Computed values

When a statistically disordered mixed crystal of La3Ta0.2Sb0.8O7 (Cmcm) is calculated with HSE, the conduction band edge near k = (0, 0.31, 0) relative to the VBM is 5.10 eV.
When a statistically disordered mixed crystal of (SbxIn1−x)2S3 (x = 0.9375) (Pnma) is calculated with HSE, the E_c(k) − E_VBM at zone-boundary k = (0, 0, 0.5) is 1.89 eV, the E_c(k) − E_VBM at zone-boundary k = (0.5, 0, 0.5) is 1.93 eV and the conduction band edge near k = (0.04, 0.28, 0.01) relative to the VBM is 2.08 eV.
We ran HSE on a statistically disordered mixed crystal of ScxIn1−xNbO4 (x = 0.25) (P2/c) and found that its E_c(k) − E_VBM at zone-boundary k = (0, 0.5, 0) is 4.91 eV, its conduction band edge near k = (0.04, 0.5, −0.13) relative to the VBM is 4.92 eV, its conduction band edge near k = (0.23, 0, −0.4) relative to the VBM is 5.02 eV, its conduction band edge near k = (0.07, 0, −0.35) relative to the VBM is 5.05 eV, its conduction band edge near k = (0, 0.5, 0.33) relative to the VBM is 5.07 eV and its bandgap to the zone-center conduction band edge is 5.10 eV.
We ran HSE on a statistically disordered mixed crystal of CuAlxSc1−xO2 (x = 0.1) (R-3m) and found that its conduction band edge near k = (0.46, 0, 1.02) relative to the VBM is 3.64 eV, its conduction band edge near k = (0.42, 0.13, 0.89) relative to the VBM is 3.90 eV and its bandgap to the zone-center conduction band edge is 3.95 eV.
We ran HSE on a statistically disordered mixed crystal of RuSi1−xGex (x = 0.375) (P213) and found that its conduction band edge near k = (0.3, 0.22, 0) relative to the VBM is 0.68 eV and its conduction band edge near k = (0.33, 0.1, 0) relative to the VBM is 0.69 eV.
We ran HSE on a statistically disordered mixed crystal of Cu2MgSiSe3.583S0.417 (Pmn21) and found that its conduction band edge near k = (0, 0, 0.39) relative to the VBM is 2.55 eV.